Task: estimate the r2SCAN result for an interstitial B at the Σ5 symmetric tilt grain boundary (310)[001] in NiSi$_{2}$ with the fluorite (CaF2) structure (one solute atom per 0.92 nm²) (remark: not checked against measurements).
Answer: ΔE$_{seg}$ for the preferred segregation site, vs an interstitial site in bulk NiSi$_{2}$ (<0 = bound) -3.47 eV